Computed values

Crystal & Space group & Theory & Result \\
\hline
Ag$_2$SbBr$_6$ & Pnnm & r2SCAN+rVV10 & mean net atomic charge of Ag from Bader analysis 0.58 e; mean net atomic charge of Sb from Bader analysis 1.48 e; mean net atomic charge of Br from Bader analysis -0.44 e \\
TiVFeRu & P4mm & r2SCAN meta-GGA & mean net atomic charge of Ti from Bader analysis 1.33 e; mean net atomic charge of V from Bader analysis 0.96 e; mean net atomic charge of Fe from Bader analysis -0.92 e; mean net atomic charge of Ru from Bader analysis -1.36 e \\
C$_{19}$H$_{14}$Cl$_2$N$_2$O & P$\bar{1}$ & r2SCAN+rVV10 & mean net atomic charge of C from Bader analysis 0.11 e; mean net atomic charge of H from Bader analysis 0.16 e; mean net atomic charge of O from Bader analysis -1.22 e; mean net atomic charge of N from Bader analysis -1.29 e; mean net atomic charge of Cl from Bader analysis -0.24 e \\
EuPb2Bi & P4/mmm & r2SCAN+rVV10 & mean net atomic charge of Eu from Bader analysis 1.23 e; mean net atomic charge of Pb from Bader analysis -0.28 e; mean net atomic charge of Bi from Bader analysis -0.67 e \\
Cs$_2$RbPb$_2$I$_7$ & I4/mmm & r2SCAN+rVV10 & mean net atomic charge of Cs from Bader analysis 0.85 e; mean net atomic charge of Rb from Bader analysis 0.90 e; mean net atomic charge of Pb from Bader analysis 0.98 e; mean net atomic charge of I from Bader analysis -0.65 e \\
Pt$_5$Ga$_2$ & Pnma & r2SCAN meta-GGA & mean net atomic charge of Pt from Bader analysis -0.39 e; mean net atomic charge of Ga from Bader analysis 0.98 e \\
Gd$_2$Pt & Pnma & r2SCAN meta-GGA & mean net atomic charge of Gd from Bader analysis 1.29 e; mean net atomic charge of Pt from Bader analysis -2.58 e \\
CeSn$_2$I$_8$ & C2/m & r2SCAN+rVV10 & mean net atomic charge of Ce from Bader analysis 1.84 e; mean net atomic charge of Sn from Bader analysis 0.96 e; mean net atomic charge of I from Bader analysis -0.47 e \\
VPd5 & Cmmm & r2SCAN meta-GGA & mean net atomic charge of V from Bader analysis 1.31 e; mean net atomic charge of Pd from Bader analysis -0.26 e \\
Rb$_3$NdAc$_2$O$_6$ & C2/m & r2SCAN meta-GGA & mean net atomic charge of Rb from Bader analysis 0.80 e; mean net atomic charge of Nd from Bader analysis 2.11 e; mean net atomic charge of Ac from Bader analysis 2.17 e; mean net atomic charge of O from Bader analysis -1.48 e \\
WO$_2$F$_2$ (tungsten dioxydifluoride) & Cc & r2SCAN+rVV10 & mean net atomic charge of W from Bader analysis 3.26 e; mean net atomic charge of O from Bader analysis -1.01 e; mean net atomic charge of F from Bader analysis -0.62 e \\
In7Sn3Bi2 & P2/m & r2SCAN meta-GGA & mean net atomic charge of In from Bader analysis 0.06 e; mean net atomic charge of Sn from Bader analysis -0.05 e; mean net atomic charge of Bi from Bader analysis -0.13 e \\
Ba2PdPtGa6 & R-3m & r2SCAN meta-GGA & mean net atomic charge of Ba from Bader analysis 1.24 e; mean net atomic charge of Pd from Bader analysis -0.94 e; mean net atomic charge of Pt from Bader analysis -1.34 e; mean net atomic charge of Ga from Bader analysis -0.03 e \\
CoNi5Pd2 & Immm & r2SCAN meta-GGA & mean net atomic charge of Co from Bader analysis 0.18 e; mean net atomic charge of Ni from Bader analysis 0.05 e; mean net atomic charge of Pd from Bader analysis -0.21 e \\
CaGe3Cl8 & Cm & r2SCAN+rVV10 & mean net atomic charge of Ca from Bader analysis 1.60 e; mean net atomic charge of Ge from Bader analysis 1.19 e; mean net atomic charge of Cl from Bader analysis -0.65 e \\
Ni$_2$PdSb & Pmmn & r2SCAN meta-GGA & mean net atomic charge of Ni from Bader analysis 0.02 e; mean net atomic charge of Pd from Bader analysis -0.38 e; mean net atomic charge of Sb from Bader analysis 0.34 e \\